Computed values

Q: What does r²SCAN give for a Ga atom (bonded to 4 O; 2.44 Å from the defect) at interstitial H (charge +1; as a hydroxyl; nearest metals Ga at 2.3 Å, Ga at 2.4 Å, Ga at 2.4 Å, Ga at 2.8 Å and Ga at 3.0 Å) in a-Ga2O3 (remark: not checked against measurements; a learned potential made the glass; without the cell's charged background, about 0.2 eV higher per unit of positive charge; with the core hole its sign may differ)?
A: The initial-state chemical shift of the Ga 1s binding energy from its mean in the defect-free film is -0.21 eV and the Ga 1s BE shift (initial state only, same atom, defective minus pristine) is 0.27 eV.

Q: What does detailed balance with unit sticking on r2SCAN+rVV10//rev-vdW-DF2 give for C2H6 on Al-terminated Al3Ti(110) (remark: the same calculation in rev-vdW-DF2 missed its lab check on binding energies)?
A: The log10 of the thermal desorption rate constant k_des in s⁻¹ at 200 °C is 12.0, the log10 of the thermal desorption rate constant k_des in s⁻¹ at 300 °C is 12.1 and the log10 of the thermal desorption rate constant k_des in s⁻¹ at 400 °C is 12.2.

Task: estimate the r²SCAN result for Si substituting for Mo at the (112)[1-10] symmetric tilt grain boundary in C11b MoSi2 (1.22 solute atoms per nm²) (remark: not checked against measurements).
Answer: minimum E_seg with respect to an equivalent bulk MoSi2 site (negative if bound) -2.81 eV

Task: estimate the collision-limit rate theory on ωB97M-V//ωB97X-D3(BJ) result for the gas-phase protolysis RhCl(CO)2 + HN(CH3)2 → Rh(N(CH3)2)(CO)2 + HCl (remark: this method missed its lab check on rates; no saddle was found, and the real rate may be far lower; the pair may be trapped as a complex).
Answer: log10 of an upper limit on the reaction probability per collision at 100 °C in the high-pressure limit -11.9, log10 of an upper limit on the reaction probability per collision at 200 °C in the high-pressure limit -9.7, log10 of an upper limit on the reaction probability per collision at 300 °C in the high-pressure limit -8.3 and log10 of an upper limit on the reaction probability per collision at 400 °C in the high-pressure limit -7.3

Task: estimate the B2GP-PLYP-D3(BJ)//ωB97X-D3(BJ) result for the gas-phase ion-pair formation e⁻ + Ru(NH3) → Ru⁻ + NH3⁺ + e⁻ (remark: not checked against measurements; a ground state's spin is unsure; an atom's spin-orbit lowering may be too small).
Answer: thermochemical threshold at 0 K 9.58 eV

Q: What does r2SCAN-D4//ωB97X-D3(BJ) give for electron attachment to an isolated ZnH(NH2) molecule with dissociation into neutral ZnH and the NH2⁻ anion (remark: not checked against measurements)?
A: The thermochemical threshold at 0 K is 2.91 eV.

Q: What does r²SCAN give for an Ta-terminated rock-salt TaN(111) barrier layer of 11 atomic planes between bcc W(110) leads (bottom/middle/top, surface cell ratio 6:5:6, ε_max = 1.3%, in-plane rotation of close-packed rows between adjacent crystals 19° (lower interface), 19° (upper interface)) (remark: an idealized interface)?
A: The d between TaN and overlying tungsten is 2.40 Å, the shortest N-W contact at the top W-on-TaN interface is 3.66 Å and the shortest Ta-W contact at the top W-on-TaN interface is 2.64 Å.

Q: What does PBEsol (partly with r2SCAN force constants) + T-matrix and Boltzmann transport give for Cl on N's site in wurtzite AlN [P63mc] (neutral, Cl relaxed off the site, 1e20 defects/cm³) (remark: the same calculation in r2SCAN missed its lab check; the change in the bonds probably reaches beyond the atoms calculated)?
A: The 300 K lattice thermal conductivity k⊥c is 80.8 W/m-K and the κph(300 K) along c is 89.5 W/m-K.

Task: estimate the PBEsol + Boltzmann transport with a constant relaxation time result for HfRuGe [P-62m] (r2SCAN structure) (remark: the same calculation in r2SCAN missed its lab check on Hall coefficients for a constant mean free path; a component's sign depends on the scattering that is assumed; so anisotropic that a polycrystal's value can lie far from the mean).
Answer: low-field Hall coefficient R0 for H ∥ a at T = 295 K 0.377 ×10⁻¹⁰ m³/C, RH (ordinary, B → 0, B ∥ c, T = 295 K, negative if electron-like) -15.0 ×10⁻¹⁰ m³/C and direction-averaged ordinary low-field Hall coefficient RH at 295 K (negative for electrons) -4.75 ×10⁻¹⁰ m³/C

Task: estimate the harmonic transition-state theory on r2SCAN+rVV10//rev-vdW-DF2 result for the decomposition of *Al(C2H5)3 to *Al(C2H5)2 and *C2H5 over Al-terminated θ-CuAl2(001) already covered by 8.2 Cl adatoms per nm² (1.46 nm² of surface per periodic cell) (remark: the same calculation in rev-vdW-DF2 missed its lab check on clean surfaces' barriers; the surface itself rearranges; any barrier to entering the layer is left out; may be too fast, as any rise to the separated fragments isn't counted).
Answer: log10 of the reactive sticking probability at 300 °C, assuming no blocking by the layer -7.5

Task: estimate the rev-vdW-DF2//r2SCAN+rVV10 result for the reaction MgI* + F* → Mg vacancy + MgFI(g) at a top Mg atom (originally bonded to 5 F) on MgF2 surface with (110) orientation (simulation cell with a 1.58 nm² cross-section parallel to the surface) (remark: not checked against measurements).
Answer: E_des(etch product) 4.59 eV

Q: What does ωB97M-V//ωB97X-D3(BJ) give for the gas-phase reaction MnH(CO)⁻ → MnH⁻ + CO (remark: not checked against measurements; spin-contaminated)?
A: The dissociation energy at 0 K is 0.54 eV.

Q: What does HSE06 + Boltzmann transport with a constant mean free path give for TiGeSb [P4/nmm, #129] (r²SCAN geometry) (remark: the same calculation in r2SCAN missed its lab check; a component's sign depends on the scattering that is assumed; so anisotropic that a polycrystal's value can lie far from the mean)?
A: The low-field Hall coefficient R0 for H ∥ a at T = 295 K is 3.37 ×10⁻¹⁰ m³/C, the RH (ordinary, B → 0, B ∥ c, T = 295 K, negative if electron-like) is 3.53 ×10⁻¹⁰ m³/C and the direction-averaged ordinary low-field Hall coefficient RH at 295 K (negative for electrons) is 3.43 ×10⁻¹⁰ m³/C.

Q: What does ωB97M(2)//PBE0-D3(BJ) give for the gas-phase reaction SbH2(SH) → SbH + H2S (remark: not checked against measurements; the products need a change of spin)?
A: The ΔH‡_298K for a single step is 169.9 kJ/mol.

Task: estimate the transition-state theory with Eckart tunneling on PW6B95-D3(BJ)//ωB97X-D3(BJ) result for the protolysis reaction RhCl(CO)2(g) + (CH3)2NNH2(g) → Rh(CH3N(CH3)NH)(CO)2(g) + HCl(g) (remark: the same calculation in ωB97M-V missed its lab check on rates; overstated, as the saddle lies below the reactants; the pair may be trapped as a complex).
Answer: log₁₀ of the rate coefficient in cm³ molecule⁻¹ s⁻¹ at 100 °C in the high-pressure limit -10.8, log₁₀ of the rate coefficient in cm³ molecule⁻¹ s⁻¹ at 200 °C in the high-pressure limit -11.9, log₁₀ of the rate coefficient in cm³ molecule⁻¹ s⁻¹ at 300 °C in the high-pressure limit -12.7 and log₁₀ of the rate coefficient in cm³ molecule⁻¹ s⁻¹ at 400 °C in the high-pressure limit -13.2

Task: estimate the PBE0-D3(BJ)/SMD//B3LYP-D4 result for the scission of the B–O bond in the borosilicate glass model cluster BF2-OSi(OH)3 by aqueous OH⁻ (with 3 extra explicit water molecules and 1 M etchant, via an associative route) (remark: this method missed its lab check; the change with temperature is unreliable; rough, as its top isn't a saddle).
Answer: log10 of the Eyring rate constant per bond (s⁻¹) at 80 °C and 1 M etchant -0.4

Q: What does HSE06 give for a potassium interstitial (K_i) in monoclinic ZrO2 [P21/c, #14] (remark: a lower state may be missing; the carriers may be the host's own; a further charge may be stable; this method missed its lab check)?
A: The most positive stable charge state is 1 e and the lowest charge state that is stable is 0.00 e.

Task: estimate the GGA-PBEsol result for fcc Ir symmetric tilt Σ5 (310)/[001] GB with Ru solute (1 solute atom per 0.94 nm²) (remark: the same calculation in r2SCAN missed its lab check).
Answer: impurity segregation energy from substitutional solution in bulk iridium, energetically most favourable site (negative if bound) -0.06 eV

Q: What does scalar-relativistic CCSD(T) give for a neutral Nb atom interacting with a neutral W atom in vacuum (lowest state found, E(AB) − E(A) − E(B)) (remark: not checked against measurements; lacks spin-orbit coupling, which matters here; less sure, as one determinant describes the pair poorly)?
A: The interatomic potential at 2 Å is -4.456 eV.

Q: What does r2SCAN + T-matrix and Boltzmann transport give for a tungsten interstitial (W_i) in zincblende GaAs (1 × 10²⁰ neutral defects per cubic centimeter) (remark: this method missed its lab check)?
A: The relative lowering of the 300 K lattice thermal conductivity is 59 % and the Δ(1/κ) at 300 K is 33 m K/kW.

Task: estimate the r2SCAN ΔSCF on HSE06 geometries result for a Si atom (bonded to 3 O at 1.62 to 1.64 Å and 1 Si at 2.41 Å; 1.2 Å from the defect's centre; 2.6 Å into the amorphous SiO2 from the interface) at an O vacancy (charge 0; 3.4 Å into the amorphous SiO2 from the interface) in a stack of Si(110)–SiO2 interface (remark: atoms' shifts narrowly missed their lab check; one small model of the interface; the frozen core made Si's shifts 12% too large in test molecules; includes this model's interface dipole).
Answer: Si 2p CLS vs. the average BE inside defect-free Si 3.15 eV

Q: What does a collision-limit estimate on CCSD(T)//PBE0-D3(BJ) give for the gas-phase reaction SbCl2(NCO) → SbCl2 + NCO (remark: not checked against measurements)?
A: The upper bound on log10(k∞/s⁻¹) at 200 °C is -17.6, the upper bound on log10(k∞/s⁻¹) at 300 °C is -11.3 and the upper bound on log10(k∞/s⁻¹) at 400 °C is -7.0.

Task: estimate the scalar-relativistic r2SCAN result for a neutral H atom interacting with a neutral Cr atom in vacuum (pair potential normalized to the Coulomb repulsion of the bare nuclei, lowest electronic state obtained) (remark: not checked against measurements).
Answer: screening function at an interatomic distance of 0.25 Å 0.280, screening function at an interatomic distance of 0.3 Å 0.226, screening function at an interatomic distance of 0.35 Å 0.182, screening function at an interatomic distance of 0.4 Å 0.146, screening function at an interatomic distance of 0.45 Å 0.118 and screening function at an interatomic distance of 0.5 Å 0.0955

Task: estimate the HSE06 on r2SCAN geometries result for an O atom (bonded to 4 In; to 3 In without the defect; 2.83 Å from the defect) at an O vacancy holding two H (charge 0; as two H on metals; the missing O was bonded to 4 In; nearest metals In at 2.0 Å, In at 2.1 Å, In at 2.9 Å, In at 3.2 Å and In at 3.6 Å) in a-In2O3 (remark: such values missed their lab check; a learned potential made the glass; the structure isn't a minimum in HSE06).
Answer: ¹⁷O quadrupole coupling constant (C_Q) 3.71 MHz

Q: What does r²SCAN give for HfO2:Si,Ce (6.25 and 6.25 cat%, respectively) in the monoclinic P21/c phase (fully relaxed Hf28Si2Ce2O64 supercell, one special quasi-random structure)?
A: The mean static k value at fixed strain is 18.5, the smallest principal value of εr^S (static) is 16.0, the intermediate principal value of the clamped static dielectric tensor is 18.5 and the highest principal static relative permittivity at constant strain is 21.1.

Q: What does GGA-PBEsol give for the 12-formula-unit anatase TiO2 cell containing 1 Sr_Ti and 1 oxygen vacancy (V_O) (lowest-energy config. found, stress = 0, SG P1, ideal anatase axes, a ≤ b, single domain, const. strain, T = 0 K) (remark: the same calculation in r2SCAN+rVV10 missed its lab check; the anatase cell is partly reconstructed)?
A: The average total (electronic + ionic) dielectric constant is 37.2, the zero-frequency relative permittivity along a is 38.7, the b-axis static dielectric constant is 44.9 and the static permittivity εc is 27.9.

Task: estimate the r2SCAN on r2SCAN+rVV10 geometries result for an N atom (in Cl2H2NSi; bonded to 2 H and Si; accepting an H bond from O, donating an H bond to O) of the adsorbed product of the step O-SiCl3* + NH3 → O-SiCl2(NH2)* + HCl (earlier: SiCl4 binds at O-H and loses Cl as HCl) on α-cristobalite SiO2(101) surface with 4.9 single silanol groups per nm² (surface coverage 0.61 nm⁻²) (remark: the product may have lower forms).
Answer: Q_Bader of N (ground state) -1.65 e, final-state Bader charge of N, including the core-hole charge -1.41 e and increase in the adsorbate's Bader electron population with the core hole (an overestimate of the charge transfer) 0.13

Q: What does optB88-vdW//rev-vdW-DF2 give for O2 adsorbed on Ru(0001) precovered with 2.0 tmm per nm² (1.02 nm² cell, tmm: trimethylenemethane) (remark: the same calculation in rev-vdW-DF2 missed its lab check on clean surfaces; an adsorbed state may be short-lived; it may split as it lands)?
A: The Ead (negative = bound) is -2.47 eV.

Task: estimate the r2SCAN+rVV10 result for an unsupported (010) thin film of polar orthorhombic HfO2 (space group Pmn21) with a thickness of 4 metal-atom layers (indices based on a 3.4 × 5.1 × 3.8 Å unit cell, bare surfaces) (remark: not checked against measurements).
Answer: mean cation–O bond length for 2-coordinate O at the surface 1.98 Å, mean net Bader charge of surface O coordinated to 2 metal atoms -1.25 e, mean cation–O bond length for 4-coordinate O at the surface 2.21 Å and mean net Bader charge of surface O coordinated to 4 metal atoms -1.35 e

Q: What does detailed balance with unit sticking on rev-vdW-DF2 give for the SiH3OCH(CH2N(CH3)2)(CH3) surface species on (100)-oriented, Ni-terminated delta-Ni2Si (axes chosen so that b < a < c) (remark: this method missed its lab check on binding energies; some starts fell apart, so it may be short-lived)?
A: The log10 of the thermal desorption rate constant k_des in s⁻¹ at 200 °C is -13.0, the log10 of the thermal desorption rate constant k_des in s⁻¹ at 300 °C is -7.3 and the log10 of the thermal desorption rate constant k_des in s⁻¹ at 400 °C is -3.4.

Task: estimate the r2SCAN+rVV10 result for vacancy-compensated Zn-doped wurtzite Al0.75Sc0.25N (Zn on 6.25% of cation sites, vacancies on 2.08% of N sites) (fully relaxed Al33Sc12Zn3N47 supercell, one special quasi-random structure).
Answer: mean BEC of N perpendicular to c -2.69 e and average cc component of the Born effective charge tensor of N -2.83 e

Task: estimate the rev-vdW-DF2//r2SCAN+rVV10 result for the reaction C2H5O* + H2O → EtOH + OH* at a full inhibitor layer of ethanol (bound by EtOH + OH* → C2H5O* + H2O; 4.1 per nm²) on amorphous TiO2 surface bearing 4.1 OH groups per nm² (cell footprint 1.46 nm²) (remark: r2SCAN+rVV10 missed its lab check on layers' densities and losses; one patch of a glass that a learned potential made).
Answer: ΔE‡ (from the adsorbed state) 0.78 eV, apparent activation energy relative to the separated reactants 0.07 eV, reaction energy with the products still adsorbed, referenced to the separated reactants -0.21 eV, net reaction energy with reactants and products at infinite separation 0.36 eV and product desorption energy 0.58 eV